Calculated properties

bixbyite In2O3, substitutional N impurity at the O site paired with H at an interstitial site, charge +1, spin 1/2, about C1 symmetry, nucleus: In with 5 O at 2.15 to 2.23 Å and 1 N at 2.19 Å, 2.19 Å from the atom with the most spin / r2SCAN on HSE06 geometries (remark: this charge is never the stable one; the isotropic part lacks core polarization) / Fermi contact hyperfine parameter a of ¹¹⁵In: -168 MHz / ¹¹⁵In dipolar hyperfine coupling T (A∥ = A_iso + 2T): -1.01 MHz